Simulation summary

r²SCAN+SOC predicts that a Sc_Hf center (site 2 of 3) in NbTa₂Hf₃C₆ (P3m1) (1 out of 9) has a DOS near E_F (about ±0.4 eV) of 0.238 states/eV per atom.

r²SCAN predicts that an Ir_Ti center in TiO₂-II (Pbcn) (1 out of 8) has a net spin magnetic moment per cell of 1 μ_B and a maximum spin magnetic moment on a single atom of 0.629 μ_B.

r²SCAN predicts that the (11-20) surface of BaRh2Zn (R3m) (4.4 Å film) has an average nearest-neighbor distance of 2.592 angstrom, a film thickness t from the outermost nuclear positions of 2.543 angstrom and a shortest interatomic distance of 2.379 angstrom.

PBEsol gives an Ag_W center in WSrO₄ (C2/c) (1 out of 4) (remark: doubtful: two programs disagree under PBEsol) a substitutional energy of 14.02 eV.